DFT results

| Crystal | Space group | System | Functional | Result |
|---|---|---|---|---|
| triclinic cobalt ruthenium fluoride (CoRuF6) | P-1, no. 2 | - | r2SCAN+U+rVV10 | compression modulus 46 GPa |
| triclinic niobium vanadium oxide (Nb2V4O9) | P1, no. 1 | (2-12) facet | r2SCAN meta-GGA | specific surface energy 1.4 J/m² |
| ScIn5S4 | P3m1 | - | r2SCAN+rVV10 | cell volume per atom 25 Å^3/atom |
| LaAgRuO4 | P-1 | - | r2SCAN meta-GGA | theoretical smallest direct band-gap energy Eg,dir 0.71 eV |
| monoclinic zirconium niobium carbide (Zr2Nb2C3) | C2/m, no. 12 | (101) facet | r2SCAN meta-GGA | specific surface energy 2.1 J/m² |
| cubic gadolinium copper chromium sulfide (GdCuCr4S8) | F-43m, no. 216 | - | r2SCAN meta-GGA | theoretical energy band gap 1.4 eV |
| monoclinic iron indium iridium sulfide (FeInIrS5) | Cc, no. 9 | - | r2SCAN+rVV10 | ΔHf -0.5 eV/atom |
| orthorhombic nickel gallium oxide (Ni2Ga2O5) | P222_1, no. 17 | - | r2SCAN+U | cell volume per atom 10 Å^3/atom |